Compound; Space group; System; Functional; Result
Nb5Bi; Cmmm; -; mBEEF; DOS within ~0.4 eV of E_F 0.772 states/eV per atom
TaNiCu4; F-43m; -; LDA; DOS within ~0.4 eV of E_F 0.492 states/eV per atom
NaLiScMnSe4; P2/m; -; HSE06; "DOS within ~0.4 eV of E_F 0.181 states/eV per atom; spin polarization P close to the Fermi level 90.13 %; maximum local spin moment 4.342 μB; mixing energy relative to Li2ScMnSe4 and Na2ScMnSe4 in the P2/m structure 15.79 meV per atom"
HfTiSe4; C2/c; -; TPSS; DOS within ~0.4 eV of E_F 0.256 states/eV per atom
Zr2SnSe5Te; Cm; -; PBEsol; DOS within ~0.4 eV of E_F 0.222 states/eV per atom
Ga2Al4N5P; P3m1; -; LDA; DOS within ~0.4 eV of E_F 0.082 states/eV per atom
B2 ScZn; -; -; MS0; DOS within ~0.4 eV of E_F 0.730 states/eV per atom
FeCoNiZnN; Pmmm; -; PBEsol; "DOS within ~0.4 eV of E_F 0.984 states/eV per atom; spin polarization P close to the Fermi level -33.72 %; highest phonon frequency at q = 0 for the cell used in the calculation 722.3 cm⁻¹; maximum local spin moment 1.682 μB"
Sc6Sb2PS3; C2/m; on the lattice of Sc6As2PS3; PBEsol; DOS within ~0.4 eV of E_F 0.392 states/eV per atom
Zr2Ta2SiGe; Imma; +2% biaxial strain in the (001) plane; LDA; DOS within ~0.4 eV of E_F 0.484 states/eV per atom
HfZr2Ga3Al6; Fmmm; -; LDA; DOS within ~0.4 eV of E_F 0.331 states/eV per atom
NbNi3; Fmmm; -; PBEsol; "DOS within ~0.4 eV of E_F 0.514 states/eV per atom; Hill shear modulus 99.23 GPa; Young's modulus E in the Hill approximation 260.8 GPa; highest phonon frequency at q = 0 for the cell used in the calculation 266.9 cm⁻¹; ν (Hill average) 0.314; polycrystalline longitudinal sound velocity 6.245 km/s"
EuIr2Ge2; Fmmm; -; PBEsol; "DOS within ~0.4 eV of E_F 1.386 states/eV per atom; spin polarization P close to the Fermi level 77.23 %; maximum local spin moment 6.718 μB"
A15 V3Au; -; -; r²SCAN+D3(BJ); DOS within ~0.4 eV of E_F 1.338 states/eV per atom
ZrNbMoN3; P-3m1; -; vdW-DF; DOS within ~0.4 eV of E_F 0.420 states/eV per atom
ZnAu; R-3m; 2/2 SL; r²SCAN+SOC; DOS within ~0.4 eV of E_F 0.288 states/eV per atom